DFT results

compound; case; functional; remark; initial-state indium 1s core-electron binding energy minus its mean value in the film without defects [eV]; ΔE_B(In 1s, initial state) with respect to the same site in the defect-free cell [eV]
amorphous In-Ga-Zn oxide (In:Ga:Zn = 4:1:1); "In atom (bonded to 5 O; 3.46 Å from the defect) at interstitial H (charge -1; as H on metal; nearest metals Zn at 1.6 Å, In at 2.4 Å, Ga at 2.9 Å, In at 3.0 Å and In at 3.0 Å)"; r2SCAN meta-GGA; "not checked against measurements; a learned potential made the glass; usually not the lowest form at this charge; without the cell's charged background, about 0.2 eV higher per unit of positive charge; with the core hole its sign may differ"; 0.27; -0.39